Compound & System & Method & Remark & Arrhenius activation energy of molecular desorption at 250 °C [eV] & Base-10 logarithm of the rate constant for desorption of the intact molecule in s⁻¹ at 150 °C & Base-10 logarithm of the rate constant for desorption of the intact molecule in s⁻¹ at 250 °C & Base-10 logarithm of the rate constant for desorption of the intact molecule in s⁻¹ at 350 °C \\
\hline
OH-terminated amorphous SiO$_2$ (4.1 OH nm⁻²) & methoxo(methyl)bis(methylcyclopentadienyl)hafnium adsorbed on a full inhibitor layer of acetic acid (bound by AcOH + OH* → C2H3O2* + H2O; 3.4 per nm²), less one molecule per cell,, slab cell with a surface area of 1.45 nm² & transition-state theory on rev-vdW-DF2//r2SCAN+rVV10 & not checked against measurements; one patch of a glass that a learned potential made; the slab has a lower form; with estimated vibrations & 0.86 & 8.4 & 10.4 & 11.8 \\